- monoclinic NaH2S2O4 (space group C2, no. 5), As substituting for S (2-fold site), 1 of 8 replaced: HSE06 energy of substitution 1.0 eV
- orthorhombic LaYLu2O6 (space group Pmn2_1, no. 31): r²SCAN lowest photon energy hν with α ≥ 10 μm⁻¹ 5.264 eV, 589 nm reflectivity 12.77 %, RI at 589 nm 2.112, extinction coefficient at 589 nm 0.000, RI at 193 nm 2.647, extinction coefficient at 193 nm 0.691